[r2SCAN + spin-orbit coupling] rhombohedral Cs₆SrCl₈ [R-3]: band gap Eg including spin-orbit coupling (r2SCAN) = 5.40 eV
[r2SCAN + spin-orbit coupling] Fr2KAl3F12 [R-3m]: band gap Eg including spin-orbit coupling (r2SCAN) = 7.68 eV
[r2SCAN + spin-orbit coupling] tetragonal Cs₂Li₂TiS₄ [P4₂/mcm]: band gap Eg including spin-orbit coupling (r2SCAN) = 2.64 eV
[r2SCAN + spin-orbit coupling] hexagonal Rb₂ThF₆ [P-62m]: band gap Eg including spin-orbit coupling (r2SCAN) = 7.08 eV